Calculated properties

According to transition-state theory on ωB97M-V//r²SCAN+rVV10, the reaction O-H* + LaCp3 → O-La(C5H5)2* + CpH (LaCp3 = tris(cyclopentadienyl)lanthanum) at a full inhibitor layer of butanethiol (bound by BuSH + OH* → C4H9S* + H2O; 3.3 per nm²) on amorphous HfO2 with 6.7 OH per nm² (1.19 nm² cell, gas at 10 Pa) (remark: not checked against measurements; one patch of a glass that a learned potential made; the inhibitors move aside, over an unknown barrier; with estimated vibrations) has a log10 of the net rate per site in s⁻¹ at 150 °C, ignoring competing reactions of -12.7, a log10 of the net rate per site in s⁻¹ at 250 °C, ignoring competing reactions of -8.6 and a log10 of the net rate per site in s⁻¹ at 350 °C, ignoring competing reactions of -7.5.
According to transition-state theory on r²SCAN+rVV10, the reaction O-H* + RuCpEt(CO)2 → O-RuEt(CO)2* + CpH (RuCpEt(CO)2 = dicarbonyl(cyclopentadienyl)(ethyl)ruthenium) at a full inhibitor layer of acetic acid (bound by AcOH + OH* → C2H3O2* + H2O; 3.4 per nm²), less one molecule per cell, on a-SiO2 with a surface OH coverage of 4.1 per nm² (1.45 nm² slab cell, gas phase at 10 Pa) (remark: not checked against measurements; one patch of a glass that a learned potential made; the slab has a lower form; with estimated vibrations) has a log10 of the net rate per site in s⁻¹ at 150 °C, ignoring competing reactions of -11.0, a log10 of the net rate per site in s⁻¹ at 250 °C, ignoring competing reactions of -9.0 and a log10 of the net rate per site in s⁻¹ at 350 °C, ignoring competing reactions of -7.8.
At the transition-state theory on r²SCAN+rVV10 level, the reaction [C2H5O]* + MoF6 → F* + [C2H5O]MoF5* at a full inhibitor layer of ethanol (bound by EtOH → C2H5O* + ½ H2; 6.7 per nm²), less one molecule per cell, on clean W(110) surface (1.48 nm² slab cell, gas phase at 10 Pa) (remark: not checked against measurements; each molecule is taken to wait as the bound ion; from a constrained structure, not a true saddle; other bonds change too; the adsorbed precursor is ionized, so this holds only at about one per cell; the reference layer relaxed to a lower form; the top is only an upper limit; the top may be a constrained point on the way into the layer; with estimated vibrations) shows a log10 of the net rate per site in s⁻¹ at 250 °C, ignoring competing reactions of 4.1, a log10 of the net rate per site in s⁻¹ at 400 °C, ignoring competing reactions of 4.1 and a log10 of the net rate per site in s⁻¹ at 550 °C, ignoring competing reactions of 4.1.
At the transition-state theory on optB88-vdW//r²SCAN+rVV10 level, the reaction Ru(CO)3(dmbd·H)* + H2 → RuH(CO)3(dmbd·H)* + H* (with that H on an atom that held the fragment) on TiN(111), with a full layer of O in the places of the next N, and H on one O in three, carrying the product of O-H* + Ru(dmbd)(CO)3 → O-Ru(CO)3(dmbd·H)* (0.93 nm² slab cell, gas phase at 10 Pa) (remark: not checked against measurements; includes a rearrangement of the surface; the product can fall back, so it assumes a further step that takes 1 s; with estimated vibrations) shows a log10 of the net rate per site in s⁻¹ at 150 °C, ignoring competing reactions of -7.9, a log10 of the net rate per site in s⁻¹ at 250 °C, ignoring competing reactions of -8.4, a log10 of the net rate per site in s⁻¹ at 350 °C, ignoring competing reactions of -8.7 and a log10 of the net rate per site in s⁻¹ at 450 °C, ignoring competing reactions of -9.0.
At the transition-state theory on rev-vdW-DF2//r²SCAN+rVV10 level, the reaction C4H7O2* + H2 → nPrCOOH + H* at a full inhibitor layer of butanoic acid (bound by nPrCOOH → C4H7O2* + ½ H2; 6.3 per nm²) on clean Ru(0001) surface (1.57 nm² slab cell, gas phase at 10 Pa) (remark: r2SCAN+rVV10 missed its lab check on layers' densities and losses) shows a log10 of the net rate per site in s⁻¹ at 150 °C, ignoring competing reactions of -6.1, a log10 of the net rate per site in s⁻¹ at 250 °C, ignoring competing reactions of -3.2, a log10 of the net rate per site in s⁻¹ at 350 °C, ignoring competing reactions of -2.1 and a log10 of the net rate per site in s⁻¹ at 450 °C, ignoring competing reactions of -1.4.